Calculated properties

Crystal  Symmetry  Theory  Enthalpy of formation [eV atom⁻¹]
yttrium silicide (Y₃Si₂)  Cmmm  r²SCAN  -0.67
Bi₂SCl₄  P2₁/m  r2SCAN+rVV10  -1.04
calcium bismuth oxide (CaBi₂O₄)  C2/c  r²SCAN  -1.88
bismuth platinum selenide (BiPtSe)  P2₁3  r²SCAN  -0.39
titanium tungsten oxide (Ti₂₁W₂O₄₈)  P2/m  r2SCAN+U  -3.14
Li2PoO4  P4122  r²SCAN  -1.37
cesium tin telluride (Cs₂SnTe₄)  C2/m  r2SCAN+rVV10  -0.74
cerium zirconium oxide (Ce₂ZrO₆)  C2/c  r²SCAN  -3.69
Ca2Al2Ge2Te  R-3m  r²SCAN  -0.87
Si₂₇O₅₂  C2  r²SCAN  -2.95
TiTaWGa  P4/nmm  r²SCAN  -0.14
hafnium platinum tin antimonide (Hf₇Pt₈Sn₄Sb₄)  I4̄m2  r2SCAN+rVV10  -1.00